First-principles data

1. ZrNbRh$_6$ (0001) (P6$_3$/mmc): RPBE DFT-RPBE adsorption energy E$_{ad}$ of molecularly adsorbed N$_2$ -0.33 eV
2. CoNi$_7$Si$_8$ ($\bar{1}$11) (P$\bar{1}$): RPBE DFT-RPBE adsorption energy E$_{ad}$ of molecularly adsorbed N$_2$ -0.30 eV
3. WC-type ruthenium monoboride (11$\bar{2}$1): RPBE DFT-RPBE adsorption energy E$_{ad}$ of molecularly adsorbed N$_2$ -0.62 eV
4. TiAl2 (Cmmm), (131) surface: RPBE DFT-RPBE adsorption energy E$_{ad}$ of molecularly adsorbed N$_2$ -0.55 eV